DFT results

When C2H3CuN4S (P21/c) is calculated with r2SCAN+rVV10, the energy above the convex hull is 286 meV/atom, the E_coh per atom is 4.37 eV per atom and the density is 2.63 g/cm³.

When CaZrO3 (Pnma) is calculated with DFT-r2SCAN, the energy above the convex hull is 59 meV/atom, the E_coh per atom is 6.79 eV per atom and the density is 4.95 g/cm³. Experimentally, it has a density of 4.621 g/cm³ (perovskite type, X-ray cell volume).